Compound; System; Method; Remark; ν̃_harm [cm^-1]
α-cristobalite SiO2(101) with 4.9 single silanols per nm²; gain peak (mostly the Si-O stretch of O bonded to Hf and Si) in the infrared difference spectrum (after less before, reacting groups only, field normal to the surface, 20 cm-1 line width) of the step O-H* + Hf(OEt)4 → O-Hf(OEt)3* + EtOH, 1.6 nm² cell; r2SCAN+rVV10; "such values missed their lab check in r2SCAN+rVV10; the product may have lower forms"; 1062